DFT results

r2SCAN predicts that Zr on Ta's site in ferroelectric LiTaO3 (R3c) has a displacement of the Zr atom from the lattice site (charge +3) of 0.16 Å.